* Cl on O's site in amorphous In-Zn oxide (In:Zn = 2:1): DD-PBE0 (remark: a learned potential made the glass; not checked against measurements) standard deviation over sites of the reaction energy of filling the O vacancy (from ½Cl2, charge +2 when empty and +1 when filled, Fermi level at the conduction band minimum) 1.12 eV